{"compound": "NiBa3Ge2O8", "space_group": "P-3m1", "method": "HSE", "calculated minimum direct band gap [eV]": 5.21}
{"compound": "C12H14O2S", "space_group": "P21", "method": "HSE", "calculated minimum direct band gap [eV]": 3.65, "bandgap calculated with spin–orbit coupling (SOC) [eV]": 3.54}
{"compound": "SrNi2FeP3O12", "space_group": "Imma", "method": "HSE", "calculated minimum direct band gap [eV]": 3.44}
{"compound": "ScCa2NaBr8", "space_group": "P2/m", "method": "r2SCAN+rVV10", "calculated minimum direct band gap [eV]": 3.42}
{"compound": "SnAl2S4", "space_group": "Cccm", "method": "HSE", "calculated minimum direct band gap [eV]": 2.65, "bandgap calculated with spin–orbit coupling (SOC) [eV]": 2.57, "calculated E_g^dir (with SOC) [eV]": 2.57}
{"compound": "Ba7Sb4O", "space_group": "C2/m", "method": "HSE", "calculated minimum direct band gap [eV]": 1.72, "bandgap calculated with spin–orbit coupling (SOC) [eV]": 1.50, "calculated E_g^dir (with SOC) [eV]": 1.66}
{"compound": "CdSb2", "space_group": "P43212", "method": "HSE", "calculated minimum direct band gap [eV]": 1.20, "bandgap calculated with spin–orbit coupling (SOC) [eV]": 1.13, "calculated E_g^dir (with SOC) [eV]": 1.13}
{"compound": "sodium hexafluoroscandate", "space_group": "P21/c", "method": "HSE", "calculated minimum direct band gap [eV]": 9.33, "bandgap calculated with spin–orbit coupling (SOC) [eV]": 9.33}
{"compound": "CrNa2KBr6", "space_group": "R3", "method": "r2SCAN+U+rVV10", "calculated minimum direct band gap [eV]": 2.34}
{"compound": "Na2ReH9", "space_group": "Pnma", "method": "HSE", "calculated minimum direct band gap [eV]": 6.28, "bandgap calculated with spin–orbit coupling (SOC) [eV]": 6.11, "calculated E_g^dir (with SOC) [eV]": 6.12}
{"compound": "C7H2BrF4NO", "space_group": "P-1", "method": "HSE", "calculated minimum direct band gap [eV]": 3.81, "bandgap calculated with spin–orbit coupling (SOC) [eV]": 3.69}
{"compound": "C7H16N2O4S", "space_group": "P-1", "method": "HSE", "calculated minimum direct band gap [eV]": 6.12, "bandgap calculated with spin–orbit coupling (SOC) [eV]": 6.03}